r2SCAN+rVV10 gives Bi2PtO2Br4 (space group #58) a net moment of 0.0 μB/atom. GGA-PBE gives KAlF4 (space group I41/a) a net moment of 0.0 μB/atom. HSEsol predicts that TmAgSn2Te4 (space group #65) (remark: 4f moments left out) has a net moment of 0.0 μB/atom. r2SCAN+rVV10 predicts that CaOs2P2 (space group #139) has a net moment of 0.0 μB/atom. r2SCAN+rVV10 predicts that CuMnP2Se6 (space group C2) has a net moment of 0.4 μB/atom. HSE predicts that CaZnO2 (space group #141) has a net moment of 0.0 μB/atom. r²SCAN gives LaB4N5 (space group #4) a net moment of 0.0 μB/atom. r²SCAN gives CuGaCr4S8 (space group F-43m) a net moment of 0.0 μB/atom. r2SCAN+rVV10 predicts that LiAsF6 (space group #148) has a net moment of 0.0 μB/atom. HSEsol predicts that ThCr2Si2-type BaZn2P2 has a net moment of 0.0 μB/atom. r²SCAN predicts that CaVH4 (space group P4/mmm) has a net moment of 0.0 μB/atom. r2SCAN+rVV10 predicts that NIO3 (space group #62) has a net moment of 0.0 μB/atom.